Benchmark for Be5Fe (F-43m)

Lattice constant a
- lab: 5.884 Å (UNi5 type)
- calculated, GGA-PBEsol: 5.79 Å